Task: estimate the binary-encounter-Bethe (BEB) theory on G0W0 levels//ωB97X-D3(BJ) result for gaseous AsClBr (name: bromochloroarsenic) (remark: this method missed its lab check).
Answer: peak value of the total electron ionisation cross-section Q$_{ion}$ 11.8 Å²

Q: What does binary-encounter-Bethe (BEB) theory on G0W0 levels//ωB97X-D3(BJ) give for gaseous AlHCl2 (name: dichlorohydridoaluminium) (remark: this method missed its lab check)?
A: The peak value of the total electron ionisation cross-section Q$_{ion}$ is 9.88 Å².

Q: What does binary-encounter-Bethe (BEB) theory on G0W0 levels//ωB97X-D3(BJ) give for gaseous WClBr2 (name: dibromochlorotungsten) (remark: not checked against measurements)?
A: The peak value of the total electron ionisation cross-section Q$_{ion}$ is 17.4 Å² and the electron energy at which the ionization cross section peaks is 63 eV.

Q: What does binary-encounter-Bethe (BEB) theory on Hartree-Fock orbitals with an ωB97M-V threshold give for gaseous GeH3(NMe2) (name: (dimethylamino)germane) (remark: this method missed its lab check)?
A: The peak value of the total electron ionisation cross-section Q$_{ion}$ is 12.3 Å².

Task: estimate the binary-encounter-Bethe (BEB) theory on G0W0 levels//ωB97X-D3(BJ) result for gaseous Se(OiPr)2 (name: diisopropoxoselenium) (remark: this method missed its lab check).
Answer: peak value of the total electron ionisation cross-section Q$_{ion}$ 25.2 Å²

Q: What does binary-encounter-Bethe (BEB) theory on Hartree-Fock orbitals with an ωB97M-V threshold give for gaseous GaMe(NMe3) (name: methyl(trimethylamine)gallium) (remark: this method missed its lab check)?
A: The peak value of the total electron ionisation cross-section Q$_{ion}$ is 17.2 Å².

Task: estimate the binary-encounter-Bethe (BEB) theory on G0W0 levels//ωB97X-D3(BJ) result for gaseous SnH2(NCMe) (name: (acetonitrile)dihydridotin) (remark: this method missed its lab check).
Answer: peak value of the total electron ionisation cross-section Q$_{ion}$ 12.5 Å²

Task: estimate the binary-encounter-Bethe (BEB) theory on Hartree-Fock orbitals with an ωB97M-V threshold result for gaseous Hf(OMe)4(thf) (name: tetramethoxo(tetrahydrofuran)hafnium) (remark: not checked against measurements).
Answer: peak value of the total electron ionisation cross-section Q$_{ion}$ 32.5 Å² and electron energy at which the ionization cross section peaks 84 eV

Q: What does binary-encounter-Bethe (BEB) theory on G0W0 levels//ωB97X-D3(BJ) give for gaseous Mo(OMe)4 (name: tetramethoxomolybdenum) (remark: not checked against measurements; a ground state's spin is unsure)?
A: The peak value of the total electron ionisation cross-section Q$_{ion}$ is 25.9 Å² and the electron energy at which the ionization cross section peaks is 80 eV.

Task: estimate the binary-encounter-Bethe (BEB) theory on Hartree-Fock orbitals with an ωB97M-V threshold result for gaseous ZnMe(dmae) (name: (2-dimethylaminoethoxo)(methyl)zinc) (remark: this method missed its lab check).
Answer: peak value of the total electron ionisation cross-section Q$_{ion}$ 19.3 Å²

Task: estimate the binary-encounter-Bethe (BEB) theory on G0W0 levels//ωB97X-D3(BJ) result for gaseous POI (name: iodooxophosphorus) (remark: this method missed its lab check).
Answer: peak value of the total electron ionisation cross-section Q$_{ion}$ 9.90 Å²

Task: estimate the binary-encounter-Bethe (BEB) theory on Hartree-Fock orbitals with an ωB97M-V threshold result for gaseous CHClI (name: chloroiodomethyl radical) (remark: this method missed its lab check).
Answer: peak value of the total electron ionisation cross-section Q$_{ion}$ 10.4 Å²

Q: What does binary-encounter-Bethe (BEB) theory on Hartree-Fock orbitals with an ωB97M-V threshold give for gaseous PH2(OSiMe3) (name: (trimethylsiloxy)phosphine) (remark: this method missed its lab check)?
A: The peak value of the total electron ionisation cross-section Q$_{ion}$ is 16.7 Å².

Task: estimate the binary-encounter-Bethe (BEB) theory on G0W0 levels//ωB97X-D3(BJ) result for gaseous MoClBr4 (name: tetrabromochloromolybdenum) (remark: not checked against measurements).
Answer: peak value of the total electron ionisation cross-section Q$_{ion}$ 25.9 Å² and electron energy at which the ionization cross section peaks 62 eV

Task: estimate the binary-encounter-Bethe (BEB) theory on Hartree-Fock orbitals with an ωB97M-V threshold result for gaseous P(SiH3)2 (name: bis(silyl)phosphorus) (remark: this method missed its lab check).
Answer: peak value of the total electron ionisation cross-section Q$_{ion}$ 12.7 Å²

Task: estimate the binary-encounter-Bethe (BEB) theory on G0W0 levels//ωB97X-D3(BJ) result for gaseous Te(tBu) (name: (tert-butyl)tellurium) (remark: this method missed its lab check).
Answer: peak value of the total electron ionisation cross-section Q$_{ion}$ 17.7 Å²

Q: What does binary-encounter-Bethe (BEB) theory on G0W0 levels//ωB97X-D3(BJ) give for gaseous SnCl2 (name: tin dichloride) (remark: this method missed its lab check)?
A: The peak value of the total electron ionisation cross-section Q$_{ion}$ is 11.3 Å².

Task: estimate the binary-encounter-Bethe (BEB) theory on G0W0 levels//ωB97X-D3(BJ) result for gaseous MnI(CO)3 (name: tricarbonyliodomanganese) (remark: not checked against measurements; a ground state's spin is unsure).
Answer: peak value of the total electron ionisation cross-section Q$_{ion}$ 17.1 Å² and electron energy at which the ionization cross section peaks 87 eV

Task: estimate the binary-encounter-Bethe (BEB) theory on G0W0 levels//ωB97X-D3(BJ) result for gaseous GeClI3 (name: chlorotriiodogermane) (remark: this method missed its lab check).
Answer: peak value of the total electron ionisation cross-section Q$_{ion}$ 22.9 Å²

Task: estimate the binary-encounter-Bethe (BEB) theory on G0W0 levels//ωB97X-D3(BJ) result for gaseous WF4(OH) (name: tetrafluoro(hydroxo)tungsten) (remark: not checked against measurements).
Answer: peak value of the total electron ionisation cross-section Q$_{ion}$ 10.9 Å² and electron energy at which the ionization cross section peaks 109 eV

Task: estimate the binary-encounter-Bethe (BEB) theory on G0W0 levels//ωB97X-D3(BJ) result for gaseous IrO3 (name: iridium trioxide) (remark: not checked against measurements).
Answer: peak value of the total electron ionisation cross-section Q$_{ion}$ 9.24 Å² and electron energy at which the ionization cross section peaks 94 eV

Task: estimate the binary-encounter-Bethe (BEB) theory on G0W0 levels//ωB97X-D3(BJ) result for gaseous InEt (name: ethylindium) (remark: this method missed its lab check).
Answer: peak value of the total electron ionisation cross-section Q$_{ion}$ 11.4 Å²

Q: What does binary-encounter-Bethe (BEB) theory on G0W0 levels//ωB97X-D3(BJ) give for gaseous SiH(vinyl) (name: hydrido(vinyl)silicon) (remark: this method missed its lab check)?
A: The peak value of the total electron ionisation cross-section Q$_{ion}$ is 9.61 Å².

Q: What does binary-encounter-Bethe (BEB) theory on G0W0 levels//ωB97X-D3(BJ) give for gaseous Co(CO)2(NO)(PMe3) (name: dicarbonyl(nitrosyl)(trimethylphosphine)cobalt) (remark: not checked against measurements; spin-contaminated)?
A: The peak value of the total electron ionisation cross-section Q$_{ion}$ is 26.3 Å² and the electron energy at which the ionization cross section peaks is 86 eV.

Q: What does binary-encounter-Bethe (BEB) theory on G0W0 levels//ωB97X-D3(BJ) give for gaseous TaO(OMe)2 (name: dimethoxooxotantalum) (remark: not checked against measurements)?
A: The peak value of the total electron ionisation cross-section Q$_{ion}$ is 16.1 Å² and the electron energy at which the ionization cross section peaks is 82 eV.

Task: estimate the binary-encounter-Bethe (BEB) theory on G0W0 levels//ωB97X-D3(BJ) result for gaseous InCl2(OCH2CF3) (name: dichloro(2,2,2-trifluoroethoxo)indium) (remark: this method missed its lab check).
Answer: peak value of the total electron ionisation cross-section Q$_{ion}$ 18.8 Å²

Task: estimate the binary-encounter-Bethe (BEB) theory on G0W0 levels//ωB97X-D3(BJ) result for gaseous Fe(acac)3 (name: tris(acetylacetonato)iron) (remark: not checked against measurements).
Answer: peak value of the total electron ionisation cross-section Q$_{ion}$ 52.1 Å² and electron energy at which the ionization cross section peaks 81 eV

Q: What does binary-encounter-Bethe (BEB) theory on G0W0 levels//ωB97X-D3(BJ) give for gaseous Mo(CO)3(NH3) (name: amminetricarbonylmolybdenum) (remark: not checked against measurements)?
A: The peak value of the total electron ionisation cross-section Q$_{ion}$ is 20.2 Å² and the electron energy at which the ionization cross section peaks is 78 eV.

Q: What does binary-encounter-Bethe (BEB) theory on G0W0 levels//ωB97X-D3(BJ) give for gaseous PdF3 (name: palladium trifluoride) (remark: not checked against measurements)?
A: The peak value of the total electron ionisation cross-section Q$_{ion}$ is 8.68 Å² and the electron energy at which the ionization cross section peaks is 110 eV.

Task: estimate the binary-encounter-Bethe (BEB) theory on G0W0 levels//ωB97X-D3(BJ) result for gaseous CdCl2 (name: cadmium dichloride) (remark: this method missed its lab check).
Answer: peak value of the total electron ionisation cross-section Q$_{ion}$ 11.1 Å²

Q: What does binary-encounter-Bethe (BEB) theory on G0W0 levels//ωB97X-D3(BJ) give for gaseous Pt(CO)3 (name: tricarbonylplatinum) (remark: not checked against measurements)?
A: The peak value of the total electron ionisation cross-section Q$_{ion}$ is 15.5 Å² and the electron energy at which the ionization cross section peaks is 86 eV.

Task: estimate the binary-encounter-Bethe (BEB) theory on Hartree-Fock orbitals with an ωB97M-V threshold result for gaseous GeH(GeH3) (name: (germyl)hydridogermanium) (remark: this method missed its lab check).
Answer: peak value of the total electron ionisation cross-section Q$_{ion}$ 9.45 Å²